Simulation summary

crystal, space group, case, method, remark, result
cubic barium stannate, -, "substitutional Se on the Sn site, on 1 of 8 sublattice sites", HSE06, -, ΔE_sub 4.24 eV
Sr2GeN2, Cmce, "(110) surface, 4.8 Å film", PBEsol, -, EA 1.86 eV
LaY5Sn3N2, Imm2, -, r²SCAN, -, ρ_calc 5.666 g/cm^3; average distance from each atom to its closest neighbor 2.564 Å; lattice parameter a 4.747 Å; cell parameter along the b axis 4.757 Å; cell length c 25.12 Å; average La nearest-neighbor distance 2.450 Å
α-iron, -, "(1 1 0) surface plane, film thickness 5.9 Å", PBEsol+SOC, -, total magnetic moment per atom 2.52 μ_B/atom
Ti2V2Mn, #69, -, PBEsol, -, theoretical Eg 0.00 eV
Mo2RhNi, #47, "(1 1 0) surface plane, film thickness 11.0 Å", r²SCAN+rVV10, -, γ_surf 2.95 J/m2
BaPtZn, #194, "(11-20) surface plane, film thickness 8.8 Å", optB88-vdW, -, density of states N(E) averaged over approximately EF ± 0.2 eV 0.381 states/eV per atom
Nb5V, #12, "(1 1 0) surface plane, film thickness 6.1 Å", HISS+SOC, -, theoretical Eg 0.00 eV
CsKAgSb, Ama2, "(110) surface, 5.1 Å film", PET-OMat-S (machine-learned potential), -, γ_surf 0.26 J/m2
Ca2BiPO6, #36, -, r²SCAN+D4, doubtful: it includes the strain energy of another functional's geometry, heat of formation -2.79 eV per atom
Rb2AgNiF6, #225, "(1 1 0) surface plane, film thickness 11.9 Å", optB88-vdW, -, total magnetic moment per atom 0.10 μ_B/atom
neptunium (Np), #129, "Y on a lattice site (site 2 of 2), on 1 of 32 sublattice sites", r²SCAN, -, density of states N(E) averaged over approximately EF ± 0.4 eV 2.338 states/eV per atom
MnPd8, #139, "(1 1 0) surface plane, film thickness 11.6 Å", WC, -, theoretical Eg 0.00 eV
Ta2W2Mo, #166, "(10-11) surface plane, film thickness 11.3 Å", LDA, -, density of states N(E) averaged over approximately EF ± 0.2 eV 0.849 states/eV per atom
Sc3CAs, #63, "neutral C vacancy, 30-atom supercell, elemental reference states", HSE06, doubtful: it includes the strain energy of another functional's geometry, formation energy E_f 1.52 eV
Rh3Zn2Sb, #164, "(11-20) surface plane, film thickness 4.3 Å", WC, -, density of states N(E) averaged over approximately EF ± 0.2 eV 0.739 states/eV per atom
Ag2TeS, Cmc21, "(100) surface, 4.4 Å film", HSE06, -, EA 3.48 eV
MgPd2As, #63, "(0 0 1) surface plane, film thickness 10.8 Å", r²SCAN, -, γ_surf 1.36 J/m2
Mg2CoZn3, #166, -, LDA, -, density of states N(E) averaged over approximately EF ± 0.4 eV 0.463 states/eV per atom
NbW2Mo5, #139, "neutral Nb vacancy, 32-atom supercell, elemental reference states", PBEsol, -, formation energy E_f 4.13 eV
FeCo2Ga, #225, "substitutional Pd on the Co site, on 1 of 16 sublattice sites", r²SCAN, -, lattice parameter a 5.706 Å; average distance from the dopant site to its 8 nearest neighbors 2.543 Å; change in average atomic volume 1.839 %
In4GaAs5, R3m, -, r²SCAN, -, heat of formation -0.39 eV per atom
Hf3S5Te, P31m, "neutral Hf vacancy, 54-atom cell", PBEsol, "doubtful: the cell, or its vacuum, may be too small for this result", net μ_spin per cell 0.000 μ_B; maximum spin magnetic moment on a single atom 0.000 μ_B
Pd5Zn, P-62m, -, PET-MAD-S 1.6 (machine-learned potential), -, heat of formation -0.23 eV per atom